Simulation summary

With RPBE//rev-vdW-DF2, we obtain for the breakup of surface-bound HCOOH into adsorbed HCO and OH fragments on the (110) face of molybdenum already carrying 2.9 (CH3)3CN per square nanometer (1.75 nm² cell) (remark: the reactant is unbound in this method, so this means little) an activation barrier from the adsorbed reactant of 0.37 eV.

Calculations on an Al-for-Hf substitution neighboring a W-for-Hf substitution in ordered Hf0.5Zr0.5O2 (space group Pc) (polar orthorhombic phase, Hf and Zr in alternate (001) planes, charge 0, spin 1/2, about C1 symmetry, nucleus: Zr with 7 O at 2.01 to 2.35 Å, 3.46 Å from the atom with the most spin) with r2SCAN on HSE06 geometries (remark: hardly checked against measurements for such a metal; the isotropic part lacks core polarization; in a test radical the isotropic part was over 25% off the all-electron value) yield an axial ⁹¹Zr hyperfine coupling b (A∥ = a + 2b) of 0.42 MHz.

Calculations on the cleavage of the Hf–O bond by H3PO4 in water for the Hf(OH)3-OHf(OH)3 cluster model of HfO2 (4 further explicit waters, etchant at 1 mol/L, a path on which the metal first binds the new group) with LC-ωPBE-D3(BJ)/SMD//B3LYP-D4 (remark: this method missed its lab check; includes the metal's uptake of water; the metal may hold too few waters; forms with a further bridge, which can be much lower, were left out) yield a Gibbs energy of the reactant complex relative to the separated reactants (25 °C) of -152.3 kJ/mol, a Gibbs energy of the first transition state relative to the separated reactants (Hf-O forms, 25 °C) of -109.1 kJ/mol, a Gibbs energy of the first intermediate relative to the separated reactants (with the bond whole and a new group other than water on the metal, 25 °C) of -166.5 kJ/mol, a Gibbs energy of the second intermediate relative to the separated reactants (with the bond whole and a new group other than water on the metal, 25 °C) of -118.8 kJ/mol, a Gibbs energy of the third transition state relative to the separated reactants (Hf-O breaks, 25 °C) of -113.9 kJ/mol and a Gibbs energy of the product complex relative to the separated reactants (25 °C) of -149.3 kJ/mol.

With HSE06-D3(BJ)//r2SCAN+rVV10, we obtain for the reaction N-SiHCl2* + H → N-SiCl2* + H2 (hydrogen abstraction by a radical; following N-H* + SiHCl3 → N-SiHCl2* + HCl; the grafted Si is bonded to one NH of the surface) on β-Si3N4(0001) (NH2: 6.0/nm², NH: 6.0/nm²) (1.50 nm² cell) a computed gap of the thin slab with its surface states (before the step) of 4.51 eV, a highest occupied level of the slab (before the step, relative to vacuum) of -5.45 eV, a lowest unoccupied level of the slab (before the step, relative to vacuum) of -0.94 eV, a computed gap of the thin slab with its surface states (after the step, with any gaseous product gone) of 2.59 eV, a highest occupied level of the slab (after the step, with any gaseous product gone, relative to vacuum) of -5.51 eV and a lowest unoccupied level of the slab (after the step, with any gaseous product gone, relative to vacuum) of -2.92 eV.

Calculations on the gas-phase ligand exchange Ti(CH3)Cl3 + AlH(CH3)2 → TiH(CH3)Cl2 + Al(CH3)2Cl with ωB97X-D3(BJ) yield a Ti-Cl distance (reacting bond in the first reactant) of 2.17 Å, a Ti-Cl Mayer bond order (reacting bond in the first reactant) of 1.15, a Hirshfeld charge on the Ti in the first reactant of 0.45 e, a Al-H distance (reacting bond in the second reactant) of 1.59 Å, a Al-H Mayer bond order (reacting bond in the second reactant) of 0.94 and a Hirshfeld charge on the Al in the second reactant of 0.55 e.

With LC-ωPBE-D3(BJ)/SMD//B3LYP-D4, we obtain for the cluster-model (Si10, H-capped, (100)-like) edge Si(OH)2-Si bond under oxidation by H2O2 with HCl in aqueous solution (3 further explicit waters, etchant at 1 mol/L, its parts already together, an alternative to the lowest path found, multistep oxidation) (remark: this method missed its lab check) a Gibbs energy barrier at 25 °C (largest rise from the reactants or any minimum reached first) of 126.9 kJ/mol.

With binary-encounter-Bethe (BEB) theory on G0W0 levels//ωB97X-D3(BJ), we obtain for gaseous Zr(NMe2)(OH)2 (name: (dimethylamido)dihydroxozirconium) (remark: not checked against measurements) a total electron-impact ionization cross section at 50 eV of 17.6 Å², a total electron-impact ionization cross section at 70 eV of 18.6 Å², a total electron-impact ionization cross section at 100 eV of 18.2 Å², a total electron-impact ionization cross section at 200 eV of 14.6 Å², a total electron-impact ionization cross section at 500 eV of 8.66 Å² and a total electron-impact ionization cross section at 1000 eV of 5.27 Å².

Calculations on C on N's site next to Li on Al's site in wurtzite AlN (space group P63mc) (charge 0, spin 1/2, about Cs symmetry) with r2SCAN on HSE06 geometries (remark: this charge is never the stable one) yield a net spin on all the Al atoms of 0.14 electrons, a net spin on all the C atoms of 0.58 electrons, a net spin on all the Li atoms of 0.00 electrons and a net spin on all the N atoms of 0.27 electrons.

Calculations on Ge diffusion by exchange with a vacancy in Al3Ni2 (space group P-3m1) (on Al's site, paired with a vacancy of Al) with RPBE on r2SCAN geometries (remark: not checked against measurements; an upper bound; activation energies built on it missed their lab check) yield a migration barrier (within the (001) plane) of 0.82 eV, a upper bound on the migration barrier (in all three dimensions) of 1.12 eV and a top of the highest hop in which the guest moves (above the lowest guest-vacancy pair) of 0.66 eV.

Calculations on an individual Pd atom on the (100) surface of Ir with transition-state theory on RPBE with r2SCAN+rVV10's prefactor (remark: the same calculation in r2SCAN+rVV10 missed its lab check on barriers; the prefactor is assumed, and may be tenfold off) yield a rate per path of exchange with a surface atom (25 °C) of 1.4e-10 s⁻¹, a rate per path of exchange with a surface atom (100 °C) of 4.2e-06 s⁻¹, a rate per path of exchange with a surface atom (250 °C) of 0.54 s⁻¹ and a rate per path of exchange with a surface atom (400 °C) of 370 s⁻¹.

Calculations on an O atom (bonded to 1 H at 1.04 Å and 2 Ga at 1.84 to 1.98 Å; bonded to the added H; 4.6 Å into the amorphous InGaZnO4 from the interface) at a Ga vacancy with added 3 H (charge 0; 3.0 Å into the amorphous InGaZnO4 from the interface) in a stack of bilayer of a-SiO2 on top of a-InGaZnO4 with HSE06 ΔSCF (remark: atoms' shifts narrowly missed their lab check; one small model of the interface; includes a wider rearrangement of the stack; an unsure alignment; atoms move off their sites) yield a core-level O 1s binding-energy shift (relative to the same atom without the defect) of 0.09 eV.

With GGA-PBEsol, we obtain for the band of the symmetric Ge-H stretch of GeH3 bonded to Si (mixed with the symmetric Ge-H stretch of GeH3 bonded to Ge; one mode per cell) at the reacting site after the step Ge2H6(g) → GeH3* + GeH3* (at two bonded surface atoms (bare Si and bare Ge)) on (110)-oriented silicon with hydrogen surface termination outside the reaction site (1.3 nm² cell) (remark: the product may have lower forms) a mean length of the stretching bonds of 1.540 Å.